DFT results

monoclinic HfO2, nearest-neighbor S_O–Ti_Hf pair, charge -1, spin 1/2, on the O site with 3 Hf at a mean 2.08 Å, about C1 symmetry, nucleus: O with 1 Ti at 2.02 Å and 3 Hf at 2.10 to 2.20 Å, 2.02 Å from the atom with the most spin by DD-PBE0 on HSE06 geometries (remark: the sign means little, as η is near 1) => quadrupole coupling eQVzz/h of ¹⁷O 0.68 MHz
ZrHfO4 (Pc), nearest-neighbor Y_Zr–Y_Zr pair, polar orthorhombic phase, Hf and Zr in alternate (001) planes, charge -1, spin 1/2, about C1 symmetry, nucleus: O with 2 Hf at 2.09 to 2.12 Å and 1 Zr at 2.22 Å, 2.71 Å from the atom with the most spin by r²SCAN on HSE06 geometries (remark: this charge is never the stable one) => quadrupole coupling eQVzz/h of ¹⁷O 0.81 MHz, net spin on the atom (in its Voronoi cell) 0.072 electrons